Calculations on monoclinic Sr3ZnCoO6 (space group C2/c) with r2SCAN+U yield a mean on site force constant (Sr) of 135 N/m, a mean on site force constant (Zn) of 114 N/m, a mean on site force constant (Co) of 496 N/m and a mean on site force constant (O) of 158 N/m.

Calculations on Sr6YAl(BO3)6 (space group R-3) with r2SCAN yield a percent change of axes for 1 percent of volume (a) of 0.40 and a percent change of axes for 1 percent of volume (c) of 0.20.

With r2SCAN, we obtain for triclinic Sc11Nb3O24 (space group P1) a volume of 11.4 Å³ per atom.

Calculations on electrons in BiScSe3 (space group P21/m) with HSE06 + spin-orbit coupling yield a Seebeck coefficient at 900 K (doping 1e+18 per cm³) of -401 μV/K, a Seebeck coefficient at 900 K (doping 1e+19 per cm³) of -385 μV/K, a Seebeck coefficient at 900 K (doping 1e+20 per cm³) of -201 μV/K and a Seebeck coefficient at 900 K (doping 1e+21 per cm³) of -54 μV/K.

Calculations on MgCd3O4 (space group Cmmm) (at 300 K) with r2SCAN yield a frequency below which heat is carried in 100 nm grains (50%) of 78 cm-1 and a frequency below which heat is carried in 100 nm grains (90%) of 239 cm-1.

With r2SCAN, we obtain for orthorhombic GaAlN2 (space group Pmc2_1) (temperature: 300 K) a lattice thermal conductivity (a) of 160 W/(m K), a lattice thermal conductivity (b) of 120 W/(m K) and a lattice thermal conductivity (c) of 120 W/(m K).

Calculations on trigonal MgZnSeS (space group P3m1) with r2SCAN yield a largest shear thickness coupling k2 of 3.4 %, a largest clamped film e31f of 0.36 C/m² and a largest harvesting figure of 1.7 GPa.

With HSE06 + spin-orbit coupling, we obtain for electron carriers in monoclinic SrTe2F10 (space group C2/c) a Seebeck coefficient at 600 K (doping 1e+18 per cm³) of -667 μV/K, a Seebeck coefficient at 600 K (doping 1e+19 per cm³) of -469 μV/K, a Seebeck coefficient at 600 K (doping 1e+20 per cm³) of -273 μV/K and a Seebeck coefficient at 600 K (doping 1e+21 per cm³) of -90 μV/K.

Calculations on trigonal AgCuF6 (space group P312) (temperature: 300 K) with r2SCAN yield a cubic forces at classical thermal displacements percent of harmonic of 21, a four phonon percent of heat carrying phonons scattering of 8 and a tunnelling percent of conductivity of 2.

Calculations on Ba4Bi3SbO12 (space group C2/m) with HSE06 + spin-orbit coupling yield a undoped conductivity over relaxation time (900 K) of 0.0030 ×10¹⁸ per Ω m s.

Calculations on free holes in monoclinic MgBe2Te3 (space group Cc) with r2SCAN + spin-orbit coupling yield a Seebeck coefficient at 900 K (doping 1e+18 per cm³) of 634 μV/K, a Seebeck coefficient at 900 K (doping 1e+19 per cm³) of 436 μV/K, a Seebeck coefficient at 900 K (doping 1e+20 per cm³) of 246 μV/K and a Seebeck coefficient at 900 K (doping 1e+21 per cm³) of 93 μV/K.

Calculations on YGaS3 (space group Ama2) with r2SCAN+rVV10 yield a formation energy of -1.56 eV per atom.

With HSE06 + spin-orbit coupling, we obtain for free holes in CuAu-ordered CuInS2 (space group P-4m2) a Seebeck coefficient at 600 K (doping 1e+18 per cm³) of 684 μV/K, a Seebeck coefficient at 600 K (doping 1e+19 per cm³) of 486 μV/K, a Seebeck coefficient at 600 K (doping 1e+20 per cm³) of 292 μV/K and a Seebeck coefficient at 600 K (doping 1e+21 per cm³) of 119 μV/K.

Calculations on monoclinic Zn2TeS (space group Cm) with r2SCAN yield a strongest Raman line of 160 cm-1, a strongest Raman line percent of area of 26, a strongest Raman line efficiency of 210 ×10⁻⁹ per cm per sr, a total Raman efficiency of 800 ×10⁻⁹ per cm per sr and a mean electronic permittivity of 6.77.

With r2SCAN + spin-orbit coupling, we obtain for free holes in rhombohedral Sr3(BO3)2 (space group R-3c) a highest power factor over relaxation time (300 K) of 16 ×10¹⁰ W/(m K² s), a highest power factor over relaxation time (600 K) of 24 ×10¹⁰ W/(m K² s) and a highest power factor over relaxation time (900 K) of 25 ×10¹⁰ W/(m K² s).

With r2SCAN, we obtain for hexagonal CaZnOS (space group P6_3mc) a largest Pockels coefficient of 3.12 pm/V, a largest n3r of 25.3 pm/V and a largest n3r over the permittivity along the field of 2.45 pm/V.

Calculations on monoclinic Sc2OSe2 (space group C2/m) (temperature: 600 K) with r2SCAN yield a cubic forces at classical thermal displacements percent of harmonic of 24, a four phonon percent of heat carrying phonons scattering of 14 and a tunnelling percent of conductivity of 9.

With r2SCAN+U and HSE06, we obtain for orthorhombic La3FeO6 (space group Cmc2_1) a largest longitudinal e of 0.09 C/m², a largest longitudinal d of 1.7 pC/N, a largest shear d of 4.5 pC/N, a size of hydrostatic d of 1.6 pC/N, a largest longitudinal g of 11.0 mV m/N and a largest thickness coupling k2 of 0.0 %.

Calculations on wurtz-kesterite Ag2ZnSiS4 with r2SCAN (remark: signs depend on the cell's orientation) yield a Pockels coefficient (r13) of -0.54 pm/V, a Pockels coefficient (r42) of 0.54 pm/V, a Pockels coefficient (r51) of -0.34 pm/V and a Pockels coefficient (r33) of 0.32 pm/V.

Calculations on trigonal LaBiSnO6 (space group P-31c) (temperature: 300 K) with r2SCAN yield a cubic forces at classical thermal displacements percent of harmonic of 15, a four phonon percent of heat carrying phonons scattering of 4 and a tunnelling percent of conductivity of 5.

With HSE06, we obtain for hexagonal CsMgBr3 (space group P6_3/mmc) an electronic permittivity of 3.00, a refractive index of 1.73, a birefringence of 0.013, a reflectance below the gap of 0.072 and an electronic polarisability of 15.2 Å³ per formula unit.

With r2SCAN, we obtain for orthorhombic Tb(SeO3)Cl (space group Pnma) (remark: 4f levels left out) an energy above hull of 0.0 meV/atom and a density of 4.74 g/cm³.

Calculations on monoclinic Bi4V2O11 (space group Cm) with r2SCAN yield a highest polar longitudinal frequency of 971 cm-1.

Calculations on orthorhombic BiMn2O2(PO4) (space group Pnma) with r2SCAN+U and HSE06 yield a strongest infrared line of 961 cm-1, a strongest infrared line's intensity of 1157 km/mol, a total infrared intensity of 7084 km/mol and a highest polar longitudinal frequency of 1120 cm-1.